Compound  Case  Method  Remark  Result
a-InGaZnO₄ at a low density of 5.24 g/cm³  O atom (bonded to 1 In and 2 Ga at 1.81 to 2.20 Å), defect-free, quenched sample 3  r²SCAN  such values missed their lab check; a learned potential made the glass; the sign means little, as η is near 1  quadrupole coupling C_Q of ¹⁷O 4.73 MHz; field-gradient asymmetry η 0.90
amorphous In-Ga-Zn oxide (In:Ga:Zn = 1:1:4)  O atom (bonded to 3 In and 1 Zn; 3.14 Å from the defect) at an O vacancy (charge 0; the missing O was bonded to 2 In and 2 Zn; nearest metals In at 1.8 Å, In at 2.2 Å, Zn at 2.4 Å, Zn at 3.0 Å and Zn at 3.4 Å)  LAK on r2SCAN geometries  such values missed their lab check; a learned potential made the glass; it may ionize in a larger cell  quadrupole coupling C_Q of ¹⁷O 2.51 MHz